Computed values

r²SCAN predicts that the (201) surface of BiIrTe (P213) has a surface energy of 0.93 J/m2.
r²SCAN+rVV10 predicts that Ca2MgAs2 (Cmc2_1, orthorhombic) has a volume of 24.9 Å³/atom.
anisotropic Eliashberg theory in PBEsol predicts that Ba3Sn5 (Cmcm, orthorhombic) has a superconducting temperature by anisotropic Eliashberg theory of 0.6 K.
r²SCAN predicts that WReCoB2 (Imm2, orthorhombic) has a density of 15.01 g/cm³, an energy above competing phases of 10 meV/atom, a cohesive energy of 6.88 eV/atom and a states at Fermi level of 0.44 per eV per atom.
r²SCAN predicts that Co21In2B6 (Fm-3m, cubic) has a net magnetic moment of 1.00 μB/atom.
r²SCAN+rVV10 gives ZnAlAsS (R3m) a bulk modulus of 77 GPa.
r²SCAN+rVV10 predicts that Sc3AsTe3 (P2_1/m, monoclinic) has a density of 5.28 g/cm³, an energy above competing phases of 48 meV/atom, a cohesive energy of 4.76 eV/atom and a states at Fermi level of 0.11 per eV per atom.
r²SCAN predicts that Ti2CoAl8 (P4/mmm, tetragonal) has a net magnetic moment of 0.00 μB/atom.
When B (phase not stated) is measured, the thermal conductivity is 27 W/(m K) (300 K). When B (β, R-3m) is measured, the thermal conductivity is 27.6 W/(m K) (300 K). r²SCAN predicts that B (boron) (Pnnm, orthorhombic) has a lattice thermal conductivity along a at 300 K by the Boltzmann equation in r2SCAN of 61.87 W/(m K), a lattice thermal conductivity along b at 300 K by the Boltzmann equation in r2SCAN of 39.20 W/(m K), a lattice thermal conductivity along c at 300 K by the Boltzmann equation in r2SCAN of 27.88 W/(m K), a free path beyond which half of the heat is carried at 300 K by the Boltzmann equation in r2SCAN of 166.8 nm, a mean lattice thermal conductivity with one isotope of each element at 300 K by the Boltzmann equation in r2SCAN of 46.03 W/(m K) and a share of the heat-carrying phonons' scattering that is by four-phonon collisions at 300 K by the Boltzmann equation in r2SCAN of 8.8 %.
Boltzmann equation in PET-OMat, on a structure that the potential relaxed and DFT didn't predicts that Dy2MgReO6 (P2_1/c, monoclinic) (temperature: 300) has a ratio of the best direction's lattice thermal conductivity to the worst's at 300 K by the Boltzmann equation in a learned potential of 1.24, a mean width of the phonons, as a share of their frequency, at 300 K by the Boltzmann equation in a learned potential of 3.00 %, a share of the lattice thermal conductivity that is tunnelling between modes at 300 K by the Boltzmann equation in a learned potential of 12.00 %, a share of the heat-carrying phonons' scattering that is by four-phonon collisions at 300 K by the Boltzmann equation in a learned potential of 12.0 % and a free path beyond which half of the heat is carried at 300 K by the Boltzmann equation in a learned potential of 36.6 nm.
HSE predicts that Yb2V2O7 (Fd-3m) has a calculated least direct gap of 2.23 eV.
r²SCAN+D4 gives As8S3 (R-3m, rhombohedral) a formation energy of -0.03 eV/atom.
HSE predicts that cubic pyrochlore scandium pyrogermanate has a calculated least direct gap of 5.74 eV.
r²SCAN gives Ho(SH)S (P2_1/m, monoclinic) a volume of 18.8 Å³/atom.
r²SCAN gives CaCuSi2 (Cmcm, orthorhombic) a net magnetic moment of 0.00 μB/atom.
HSE06, on the structure from r²SCAN+U gives TiV2O4 (Fd-3m, cubic) an electronic permittivity in HSE06 of 5.96.
vdW-DF-cx gives HfMoSi (Pnma, orthorhombic) a net magnetic moment of 0.00 μB/atom.
r²SCAN gives yttrium ruthenate pyrochlore a bulk modulus of 208 GPa.
r²SCAN predicts that Ti2PtGa (P4/mmm, tetragonal) has a volume of 15.5 Å³/atom.
TASK predicts that Y3Cu3Sb4 (I-43d, cubic) has a calculated excess of the least direct gap over the band gap in TASK of 0.02 eV.
r²SCAN gives Ba3CuZn3 (Imm2, orthorhombic) a ratio of the second-greatest to the greatest of the three principal plasma energies of 0.91, a share of sunlight that a flat surface absorbs of 34 %, a transmittance of daylight through a film 200 nm thick of 0.00 %, a plasmonic quality −ε1/ε2 at 555 nm of 1.14, a reflectance at 555 nm of 67 % and a contrast of the reflectance between polarisations at 555 nm of 14 points.
r²SCAN predicts that La3Au8Al3 (C2/m, monoclinic) has a density of 11.61 g/cm³, an energy above competing phases of 21 meV/atom, a cohesive energy of 4.34 eV/atom and a states at Fermi level of 0.48 per eV per atom.
r²SCAN predicts that Ag2RuF6 (C2/m, monoclinic) (remark: the magnetic order is undecided) has a largest atomic moment of 1.16 μB, a magnetisation of 0.00 T and a lead of parallel spins over the best other order of -1 meV per magnetic atom.
r²SCAN gives TlZn3GaO6 (R3m, rhombohedral) a volume of 12.1 Å³/atom.
AMSET (on r²SCAN's bands) predicts that Ba3SiO5 (tribarium silicate) (I4/mcm, tetragonal) has a mobility of electrons in the photodiode of 2.7 cm²/(V s) and a mobility of holes in the photodiode of 2.7 cm²/(V s).
HSE gives HfZrSeS5 (Pm) a calculated least direct gap of 1.85 eV.
r²SCAN gives pyrochlore Y2Mn2O7 a shear modulus of 121 GPa and a Young's modulus of 306 GPa.
r²SCAN gives Re3Fe13 (Amm2, orthorhombic) a largest atomic moment of 2.77 μB, a magnetisation of 1.90 T, a size of the spin polarisation at Fermi level of 32 % and a lead of parallel spins over the best other order of 67 meV per magnetic atom.
HSE predicts that Pb4GeTeS4 (R3m, rhombohedral) has a calculated least direct gap of 0.88 eV.
HSE predicts that Al2BiSb (I-42d, tetragonal) has a calculated band gap of 1.27 eV.
r²SCAN gives SrH2Cl4 (Fdd2, orthorhombic) a shear modulus of 10 GPa and a Young's modulus of 25 GPa.
r²SCAN+rVV10, for the best-conducting or the mean polarisation predicts that Y5Bi4Se (I4/m, tetragonal) has an energy of the lowest plasmon for the best-conducting or the mean polarisation of 0.81 eV.